Computed values

Formula	System	Theory	Remark	Result
H-MoSTe/WSe₂ van der Waals bilayer (AbA CaC, upper layer ordered Te-Mo-S from the interface)	sites lettered from the bottom, anions in capitals, strained to a common lattice	LDA	not checked against measurements	valence band edge Ev relative to the vacuum above the top surface -6.167 eV; conduction band edge with respect to the vacuum level above the slab -5.156 eV
4-layer MoS₂ slab in the AbA CaC AcA CaC stacking configuration	sites lettered from the bottom, anions in capitals	HSE06 on r2SCAN+rVV10 geometries	not checked against measurements	Ev(Γ) vs. top-surface vacuum level -5.782 eV; layer 1 character of the valence-band maximum (bottom layer = 1) 15 %; layer 2 character of the valence-band maximum (bottom layer = 1) 43 %; layer 3 character of the valence-band maximum (bottom layer = 1) 34 %; layer 4 character of the valence-band maximum (bottom layer = 1) 8 %; K-valley conduction band edge Ec relative to the vacuum level on the upper side -4.215 eV
MoSSe/WSe₂ bilayer (AbA CaC stacking, top layer ordered Se-Mo-S from the interface outward)	sites lettered from the bottom, anions in capitals, strained to a common lattice	LDA	not checked against measurements	valence band edge Ev relative to the vacuum above the top surface -5.983 eV; conduction band edge with respect to the vacuum level above the slab -4.713 eV
a 3-layer stack of InSe in AbbA BccB CaaC stacking	sites lettered from the bottom, anions in capitals	r2SCAN+rVV10	not checked against measurements	vacuum-aligned VBM (upper-side vacuum as zero, at 0.15 of the Γ-to-K path) -5.798 eV; layer 1 character of the valence-band maximum (bottom layer = 1) 26 %; layer 2 character of the valence-band maximum (bottom layer = 1) 49 %; layer 3 character of the valence-band maximum (bottom layer = 1) 25 %; Γ-valley conduction band edge Ec relative to the vacuum level on the upper side -4.501 eV; fraction of the CBM probability density in layer 1 from the bottom 28 %
5-layer stack of BN in Ab Ca Ab Ba Ab stacking	sites lettered from the bottom, anions in capitals	optB86b-vdW	not checked against measurements	valence band edge Ev relative to the vacuum above the top surface -5.911 eV; conduction band edge with respect to the vacuum level above the slab -1.751 eV
few-layer WS₂ (8 layers, stacked AbA/BcB/CaC/AbA/BcB/CaC/AbA/BcB)	sites lettered from the bottom, anions in capitals	HSE06 on r2SCAN+rVV10 geometries	not checked against measurements	Ev(Γ) vs. top-surface vacuum level -5.604 eV; layer 1 character of the valence-band maximum (bottom layer = 1) 0.00 %; layer 2 character of the valence-band maximum (bottom layer = 1) 0.00 %; layer 3 character of the valence-band maximum (bottom layer = 1) 1 %; layer 4 character of the valence-band maximum (bottom layer = 1) 4 %; layer 5 character of the valence-band maximum (bottom layer = 1) 14 %
parallel-stacked bilayer WSe₂ in AbA BcB registry	under a vertical pressure of 8 GPa, sites lettered from the bottom, anions in capitals	r2SCAN+rVV10	not checked against measurements	Ev(Γ) vs. top-surface vacuum level -4.853 eV; layer 1 character of the valence-band maximum (bottom layer = 1) 45 %; layer 2 character of the valence-band maximum (bottom layer = 1) 55 %; K-valley conduction band edge Ec relative to the vacuum level on the upper side -3.883 eV; fraction of the CBM probability density in layer 1 from the bottom 100 %; fraction of the CBM probability density in layer 2 from the bottom 0.00 %
MoS₂ (bottom)/MoS₂ (middle)/WS₂ (top) in AbA BaB AbA registry	sites lettered from the bottom, anions in capitals, strained to a common lattice	HSE06 on r2SCAN+rVV10 geometries	not checked against measurements	Ev(Γ) vs. top-surface vacuum level -5.766 eV; layer 1 character of the valence-band maximum (bottom layer = 1) 12 %; layer 2 character of the valence-band maximum (bottom layer = 1) 50 %; layer 3 character of the valence-band maximum (bottom layer = 1) 38 %; K-valley conduction band edge Ec relative to the vacuum level on the upper side -4.200 eV; fraction of the CBM probability density in layer 1 from the bottom 0.00 %
antiparallel bilayer of MoSe2 in AbA BaB stacking	sites lettered from the bottom, anions in capitals	optB86b-vdW	not checked against measurements	valence band edge Ev relative to the vacuum above the top surface -5.331 eV; conduction band edge with respect to the vacuum level above the slab -4.139 eV
bilayer H-MoTe₂ at 0° twist with the stacking sequence AbA BcB	at +1% biaxial strain, sites lettered from the bottom, anions in capitals	rev-vdW-DF2	not checked against measurements	valence band edge Ev relative to the vacuum above the top surface -5.016 eV; conduction band edge with respect to the vacuum level above the slab -4.132 eV
two-dimensional SnSe monolayer with the SnS-type lattice	at +2% strain along the armchair axis with the other axis held, relaxed from a polar start	PBEsol with spin-orbit coupling	not checked against measurements	valence band maximum relative to the vacuum above (at 0.80 of the way from Γ to X) -4.258 eV; conduction band minimum at 0.84 of the way along Γ–Y relative to the top vacuum level -3.633 eV
a stack of MoSe2, WSe2 and MoSe2 (bottom to top) in AbA BcB AbA stacking	sites lettered from the bottom, anions in capitals, strained to a common lattice	rev-vdW-DF2	not checked against measurements	valence band edge Ev relative to the vacuum above the top surface -5.165 eV; conduction band edge with respect to the vacuum level above the slab -4.135 eV
an antiparallel bilayer of PtS2 in AbC AcB stacking	at +2% biaxial strain, sites lettered from the bottom, anions in capitals	LDA	not checked against measurements	valence band edge Ev relative to the vacuum above the top surface -5.807 eV; conduction band edge with respect to the vacuum level above the slab -4.968 eV
single-layer Ga₂Se₃ with an α-In₂Se₃-type structure	at +2% biaxial strain, relaxed from a polar start, fourfold metal below and sixfold above	r2SCAN	not checked against measurements; another form is lower than the polar one	valence band edge Ev relative to the vacuum above the top surface -6.508 eV; conduction band edge with respect to the vacuum level above the slab -5.233 eV
2L α-In₂Se₃ (AbBcA/BaCcB, tetrahedral sides outward)	under a vertical pressure of 0.5 GPa, sites lettered from the bottom, anions in capitals	optB86b-vdW	not checked against measurements; a layer's own planes slip at some shifts, so it may keep its form only by symmetry	valence band edge Ev relative to the vacuum above the top surface -5.163 eV; conduction band edge with respect to the vacuum level above the slab -4.665 eV
antiparallel HfSe₂/GaSe heterobilayer with AbbA CbA stacking (HfSe₂ on top)	sites lettered from the bottom, anions in capitals, strained to a common lattice	optB86b-vdW	not checked against measurements	valence band edge Ev relative to the vacuum above the top surface -5.701 eV; conduction band edge with respect to the vacuum level above the slab -5.143 eV
3-layer stack of GaS in AbbA BccB AbbA stacking	sites lettered from the bottom, anions in capitals	optB86b-vdW	not checked against measurements	valence band edge Ev relative to the vacuum above the top surface -5.962 eV; conduction band edge with respect to the vacuum level above the slab -4.045 eV
monolayer H-WSTe (Te–W–S, Te side down) stacked on monolayer WSe₂ in the AbA CbC configuration	sites lettered from the bottom, anions in capitals, strained to a common lattice	optB86b-vdW	not checked against measurements	valence band edge Ev relative to the vacuum above the top surface -5.971 eV; conduction band edge with respect to the vacuum level above the slab -5.040 eV
two-dimensional GeSe monolayer with the SnS-type lattice	at +4% strain along the zigzag axis with the other axis held, relaxed from a polar start	PBEsol	not checked against measurements; another form is lower than the polar one	valence band edge Ev relative to the vacuum above the top surface -4.719 eV; conduction band edge with respect to the vacuum level above the slab -3.714 eV